Simulation summary

RbTaO3 (Pm-3m); r2SCAN meta-GGA; density: 7.96 g/cm³; energy above competing phases: 24 meV/atom; cohesive energy: 6.28 eV/atom
orthorhombic Cs5Cd2Tl11 (Amm2, orthorhombic); r2SCAN meta-GGA; density: 7.39 g/cm³; energy above competing phases: -26 meV/atom; cohesive energy: 1.76 eV/atom; states at Fermi level: 0.25 per eV per atom
rhombohedral Fe2Co2Ir3Pd (R3m, rhombohedral); r2SCAN meta-GGA; density: 14.11 g/cm³; energy above competing phases: 130 meV/atom; cohesive energy: 5.53 eV/atom; states at Fermi level: 0.70 per eV per atom
InAlTeO6 (P312); r2SCAN meta-GGA; density: 6.10 g/cm³; cohesive energy: 4.78 eV/atom
barium gadolinium niobate double perovskite (I4/m, tetragonal); DFT (PBE); density: 6.60 g/cm³; energy above competing phases: -27 meV/atom; cohesive energy: 6.38 eV/atom
tetragonal EuCuOSe (P4/nmm, tetragonal); r2SCAN meta-GGA; density: 7.34 g/cm³; energy above competing phases: -54 meV/atom; cohesive energy: 4.71 eV/atom; states at Fermi level: 0.89 per eV per atom
cubic YHO (F-43m); DFT (PBE); density: 4.73 g/cm³; energy above competing phases: -23 meV/atom; cohesive energy: 5.48 eV/atom
triclinic Ba2AgAlS4 (P-1, triclinic); r2SCAN+rVV10; density: 4.40 g/cm³; energy above competing phases: 51 meV/atom; cohesive energy: 4.64 eV/atom